Hf(NEtMe)4 adsorbed on amorphous SiO2 with 4.1 OH per nm², coverage 0.69 per nm², intact by RPBE-D3//r²SCAN+rVV10 (remark: the same calculation in r2SCAN+rVV10 missed its lab check; one small patch, and a learned potential made the glass; the surface is metastable, as it has a lower form; at best metastable, as a reacted form is lower in r2SCAN+rVV10) → energy of adsorption, negative when adsorption is favorable -1.22 eV
adsorbed SiCl4 on amorphous Al2O3 at an OH coverage of 7.2 groups per nm², undissociated, 0.90 molecules/nm² by RPA+rSE@PBEsol//r²SCAN+rVV10 (remark: not checked against measurements; one small patch, and a learned potential made the glass; the surface is metastable, as it has a lower form; a bond of the surface opens) → energy of adsorption, negative when adsorption is favorable -0.77 eV
InMe3 adsorbed on Si(100)-(2×1), with one NH2 and one H on each dimer, and every NH2 on the same side of the row, undissociated, 0.85 molecules/nm² by HSE06-D3//r²SCAN+rVV10 (remark: not checked against measurements) → energy of adsorption, negative when adsorption is favorable -1.00 eV
SiMe3(NHSiMe3) adsorbed on amorphous HfO2 with 6.7 OH per nm², undissociated, 0.84 molecules/nm² by HSE06-D3//r²SCAN+rVV10 (remark: not checked against measurements; one small patch, and a learned potential made the glass) → energy of adsorption, negative when adsorption is favorable -1.33 eV
MoO2Br2 adsorbed on Mo(110) precovered with 5.3 H per nm², 1.12 nm² cell by optB88-vdW//rev-vdW-DF2 (remark: the same calculation in rev-vdW-DF2 missed its lab check on clean surfaces; it may split as it lands) → Ead (negative = bound) -5.26 eV, change in adsorption energy relative to the clean surface (positive = weaker binding) 0.11 eV